Simulation summary

| formula | space group | system | functional | result |
|---|---|---|---|---|
| MgNiO3 | Pnma | (100) surface, 5.1 Å film | r2SCAN+rVV10 | electron affinity 5.81 eV |
| Nb2AuC | R3m | - | PBEsol | C13 166.5 GPa; C33 333.4 GPa; C44 61.16 GPa; Poisson's ratio (Voigt–Reuss–Hill average) 0.345; longitudinal sound velocity v_l (polycrystalline) 5.224 km s⁻¹; transverse sound velocity v_t of the polycrystalline aggregate 2.539 km s⁻¹ |